DFT results

hcp Co (P63/mmc), +1% uniaxial strain along [1-100] by HSE06 hybrid DFT (remark: doubtful: the cell isn't fully relaxed) → net magnetic moment μ 2.1 Bohr magnetons per atom; vs experiment: unstrained Co (P63/mmc): saturation moment per atom = 1.715 μB (extrapolated to 0 K)
monoclinic O7Si2SnZr (C2) by MS-PBEl → theoretical smallest direct gap 3.369 eV